First-principles data

When monoclinic BaCaMn4P4 in Pm is calculated with HSE06 hybrid DFT, the calculated band gap is 0.00 eV.